Calculated properties

With GGA-PBEsol, we obtain for randomly distributed substitutional Ti on Al sites in aluminum in Fm-3m (concentration of 5.8 per 100 host sites) a typical spacing from one titanium atom to the closest other titanium atom of 3.54 angstrom, a typical shortest Ti–Al distance for each Ti atom of 2.77 angstrom and a typical spacing from one aluminum atom to the closest other aluminum atom of 2.80 angstrom.